With r2SCAN, we obtain for interstitial Ta in cubic Sc2O3 (Ia-3) (remark: the spin is unsure; a lower state may be missing) a no. of unpaired e⁻ (charge -1) of 0.0, a Ta local moment for q = +4 (PAW sphere) of 0.45 μ_B, a Ta local moment for q = +3 (PAW sphere) of 0.97 μ_B, a Ta local moment for q = +2 (PAW sphere) of 1.46 μ_B and a Ta local moment for q = 0 (PAW sphere) of 0.46 μ_B.
With r2SCAN, we obtain for a Tiᵢ center in ordered In₀.₅Al₀.₅P (P4̄m2) (remark: the spin is unsure; a lower state may be missing) a no. of unpaired e⁻ (charge +4) of 0.0, a no. of unpaired e⁻ (charge +3) of 1, a no. of unpaired e⁻ (charge +2) of 2, a no. of unpaired e⁻ (charge +1) of 3, a no. of unpaired e⁻ (charge 0) of 4 and a Ti local moment for q = +3 (PAW sphere) of 0.59 μ_B.
With r²SCAN+rVV10, we obtain for a Li(Al) center in ordered In₀.₇₅Al₀.₂₅As (P4̄3m) (an ordered alloy) a no. of unpaired e⁻ (charge -1) of 1 and a no. of unpaired e⁻ (charge -2) of 0.0.
Calculations on a K(Ca) center in calcium fluoride (CaF₂) (Fm3̄m) with r2SCAN yield a no. of unpaired e⁻ (charge 0) of 1 and a no. of unpaired e⁻ (charge -1) of 0.0.